First-principles data

Within optB88-vdW, rock-salt TaC is found to have a density of states N(E) averaged over approximately EF ± 0.2 eV of 0.321 states/eV per atom and a ⟨vF⟩ of 9.441 10⁵ m/s.

A thin (111)-oriented layer of CoSi2 (film thickness ~12 Å) was studied in revPBE, where its density of states N(E) averaged over approximately EF ± 0.2 eV equals 0.533 states/eV per atom.

the ScBC (11-20) surface (P63/mmc) (8.7 Å thick layer) was studied in DFT (PBEsol), where its density of states N(E) averaged over approximately EF ± 0.2 eV equals 0.386 states/eV per atom.

the Ag (11-20) surface (R-3m) (5.7 Å thick layer) was studied in WC, where its density of states N(E) averaged over approximately EF ± 0.2 eV equals 0.374 states/eV per atom.

the LiFeAs (1 0 0) surface (P4/nmm) (3.8 Å thick layer) was studied in DFT (PBEsol), where its density of states N(E) averaged over approximately EF ± 0.2 eV equals 0.617 states/eV per atom, its spin polarization near the Fermi level equals 13.47 % and its maximum local spin moment equals 2.127 μB.

Within PW91, the TiN (0 0 1) surface (8.5 Å thick layer) is found to have a density of states N(E) averaged over approximately EF ± 0.2 eV of 0.540 states/eV per atom.

Within DFT (PBE), a thin (110)-oriented layer of ScAg (approx. thickness 12 Å, Cd instead of the outermost Sc) is found to have a density of states N(E) averaged over approximately EF ± 0.2 eV of 0.706 states/eV per atom.

the MoRu3 (0001) surface (P63/mmc) (10.7 Å thick layer) was studied in DFT-LDA, where its density of states N(E) averaged over approximately EF ± 0.2 eV equals 0.933 states/eV per atom.

the Sc2Co (1 0 1) surface (I4/mcm) (4.2 Å thick layer) was studied in r2SCAN meta-GGA, where its density of states N(E) averaged over approximately EF ± 0.2 eV equals 1.069 states/eV per atom.

the MoPt2-type VPt2 (0 1 0) surface (Immm) (7.6 Å thick layer) was studied in DFT-LDA, where its density of states N(E) averaged over approximately EF ± 0.2 eV equals 1.153 states/eV per atom.

Within r2SCAN meta-GGA, the (100) surface of Ti2GeSi3 (C2) (6.3 Å film) is found to have a density of states N(E) averaged over approximately EF ± 0.2 eV of 0.576 states/eV per atom.

the dhcp Al (0001) surface (P63/mmc) (4.7 Å thick layer) was studied in DFT (PBEsol) (remark: doubtful), where its density of states N(E) averaged over approximately EF ± 0.2 eV equals 0.467 states/eV per atom.